Calculated properties

## reaction MoHCp(CO)3* + H* → MoH(CO)3* + CpH* on Mo(110)
RPBE//rev-vdW-DF2 results
remark: this method puts whole depositions too far uphill
energy of reaction with all species adsorbed separately: 0.72 eV

## Br/Ru(0001) with 11.9 Br atoms nm⁻² adsorbed on the originally clean surface, removal of one surface atom as RuBr4(g), in-plane supercell area: 0.76 nm2
r²SCAN+rVV10 results
remark: not checked against measurements; a rebuilt layer, which a real surface needn't reach; an upper bound
energy of removal at the most favourable site found, using surface ligands where any are needed: 1.89 eV